{"compound": "TlSe-type InGaSe2", "space_group": "I4/mcm", "method": "r2SCAN+rVV10", "intensity reflection coefficient at 450 nm [%]": 34, "intensity reflection coefficient at 550 nm [%]": 33, "intensity reflection coefficient at 633 nm [%]": 30, "intensity reflection coefficient at 650 nm [%]": 29}